[r2SCAN shifted to the HSE06 gap] K5NbC8N8 [I-4, #82]: calculated absorption edge offset above E_g = 0.26 eV, direct optical absorption onset E_onset at 10 μm⁻¹ = 3.30 eV, direct-transition absorption coefficient α(589 nm) = 0.00 per μm, photovoltaic efficiency limit of a 0.5 μm film from direct optical transitions = 4.9 %
[r2SCAN+rVV10 shifted to the HSE06 gap] LiGdTe2 [R-3m]: calculated absorption edge offset above E_g = 0.61 eV, direct optical absorption onset E_onset at 10 μm⁻¹ = 2.67 eV, direct-transition absorption coefficient α(589 nm) = 0.95 per μm, photovoltaic efficiency limit of a 0.5 μm film from direct optical transitions = 15.3 %
[r2SCAN shifted to the HSE06 gap] Ag2SrGeSe2S2 [C2, #5]: calculated absorption edge offset above E_g = 1.32 eV, direct optical absorption onset E_onset at 10 μm⁻¹ = 3.13 eV, direct-transition absorption coefficient α(589 nm) = 0.42 per μm, photovoltaic efficiency limit of a 0.5 μm film from direct optical transitions = 9.0 %
[r2SCAN shifted to the HSE06 gap] CsRbTcO4 [P21/m]: calculated absorption edge offset above E_g = 0.02 eV, direct optical absorption onset E_onset at 10 μm⁻¹ = 5.34 eV, direct-transition absorption coefficient α(589 nm) = 0.00 per μm, photovoltaic efficiency limit of a 0.5 μm film from direct optical transitions = 8.8 %
[r2SCAN+U shifted to the HSE06 gap] NiAgCl2F3 [C2/c, #15]: calculated absorption edge offset above E_g = 0.18 eV, direct optical absorption onset E_onset at 10 μm⁻¹ = 1.79 eV, direct-transition absorption coefficient α(589 nm) = 21 per μm, photovoltaic efficiency limit of a 0.5 μm film from direct optical transitions = 26.2 %
[r2SCAN+U shifted to the HSE06 gap] Ca2WMoO6 [C2/m]: calculated absorption edge offset above E_g = 1.24 eV, direct optical absorption onset E_onset at 10 μm⁻¹ = 2.85 eV, direct-transition absorption coefficient α(589 nm) = 0.59 per μm, photovoltaic efficiency limit of a 0.5 μm film from direct optical transitions = 6.8 %
[r2SCAN+U shifted to the HSE06 gap] UPb2RbBr8 [P2/m, #10]: calculated absorption edge offset above E_g = 0.23 eV, direct optical absorption onset E_onset at 10 μm⁻¹ = 4.69 eV, direct-transition absorption coefficient α(589 nm) = 0.00 per μm, photovoltaic efficiency limit of a 0.5 μm film from direct optical transitions = 15.1 %
[r2SCAN shifted to the HSE06 gap] Pa3SiN6 [Cmc21, #36]: calculated absorption edge offset above E_g = 0.01 eV, direct optical absorption onset E_onset at 10 μm⁻¹ = 0.84 eV, direct-transition absorption coefficient α(589 nm) = 4.4 per μm, photovoltaic efficiency limit of a 0.5 μm film from direct optical transitions = 24.8 %